First-principles data

Formula & Space group & System & Functional & Remark & E$_{ads}$(H$_2$O) − E$_{ads}$(NH$_3$) on a metal or metalloid ion [eV] \\
\hline
Sr$_5$Ga$_6$O$_{14}$(101) & #14 & - & r2SCAN & with the H2O and NH3 split & -0.38 \\
CaGeB$_2$O$_6$(001) & #15 & - & r2SCAN & with the H2O and NH3 split & -0.32 \\
wurtzite CdO(10-10) & - & on: cation & r2SCAN & with the H2O and NH3 split & -0.20 \\